Calculated properties

Pb2BiInS5 (Cmc21) by DFT-PBEsol (remark: doubtful) -> effective mass of electrons 0.24 mₑ
SnC (R3m) by DFT-r2SCAN -> effective mass of electrons 0.09 mₑ
HgO (P3221), +1.5% biaxial strain in the (10-10) plane, other dimensions held by HSE06+D3 -> effective mass of electrons 1.14 mₑ
Mg2GeS4 (P-3m1) by DFT-PBEsol -> effective mass of electrons 0.26 mₑ
NaSeO2F (P21/m) by vdW-DF-cx -> effective mass of electrons 2.12 mₑ
Ag4Zn2TiGeS8 (C2), on the lattice of Ag4Zn2TiGeSe8 by DFT-PBEsol -> effective mass of electrons 0.25 mₑ
Tl2S5 (C2/m) by DFT-PBEsol (remark: doubtful: the gap is so narrow that the bands may be inverted) -> effective mass of electrons 0.25 mₑ
Ag2SiTe3 (Cc) by TASK -> effective mass of electrons 0.17 mₑ
KSrGeO3F (P-6m2) by LAK -> effective mass of electrons 0.52 mₑ
Ba2Ag2Te2Se (C2/m) by vdW-DF-cx -> effective mass of electrons 0.17 mₑ
C4H4Br2 (P-1), on the lattice of C4H4I2 by r²SCAN+D4 -> effective mass of electrons 1.97 mₑ
In5GaAlN7 (R3m) by MS0 -> effective mass of electrons 0.11 mₑ
CaPtP6 (C2/m) by DFT-r2SCAN (remark: doubtful) -> effective mass of electrons 0.44 mₑ
C4H8N3O4As (P1), at 1 GPa by HSE06+D3(BJ) (remark: doubtful) -> effective mass of electrons 3.98 mₑ
AgNCO (P21/m), at 3 GPa by PBEsol+D3(BJ) -> effective mass of electrons 1.59 mₑ
CO2 (P42/mnm), at 1 GPa by DFT (LDA) -> effective mass of electrons 0.84 mₑ
Sr2AuAsO6 (C2/m), +1.5% biaxial strain in the (010) plane by mBJ -> effective mass of electrons 2.75 mₑ
SnSi7C8 (R3m), +1% biaxial strain in the (0001) plane by DFT-r2SCAN -> effective mass of electrons 0.53 mₑ
Cl (Cmce) by DFT (LDA) -> effective mass of electrons 1.92 mₑ
C16H4F6P2Se2 (P-1) by HSE06+D3(BJ) -> effective mass of electrons 3.38 mₑ
Ba2HfS4 (Pbam) by DFT-PBEsol -> effective mass of electrons 0.49 mₑ
C6H3F3 (C2/c), at 3 GPa by r²SCAN+D3(BJ)-ATM -> effective mass of electrons 2.78 mₑ
Ca2ZrSnO6 (Pm) by DFT-PBEsol -> effective mass of electrons 0.36 mₑ
CaYPTe (R3m) by HSE12 -> effective mass of electrons 0.31 mₑ
MgHg2Zn3Se6 (Cm) by DFT-PBEsol (remark: doubtful: the gap is so narrow that the bands may be inverted) -> effective mass of electrons 0.05 mₑ
TiTeSe4O12 (P-1) by DFT-PBEsol -> effective mass of electrons 1.40 mₑ
SnPt2S3Se3 (P3m1), -2.4% biaxial strain in the (0001) plane by DFT (LDA) -> effective mass of electrons 0.47 mₑ
InAl5Sb6 (Pm), -0.5% biaxial strain in the (001) plane by DFT-PBEsol (remark: doubtful: the result may have an error that comes from the set-up or the analysis) -> effective mass of electrons 0.15 mₑ
OCl2 (I41/amd) by rev-vdW-DF2 -> effective mass of electrons 0.66 mₑ
Rb2K2HgP2 (R-3m) by DFT-r2SCAN -> effective mass of electrons 0.30 mₑ
SrCrO4 (Pnma) by LAK -> effective mass of electrons 4.79 mₑ
In4Al3N7 (R3m), on the lattice of Sc4Al3N7 by DFT-r2SCAN -> effective mass of electrons 0.24 mₑ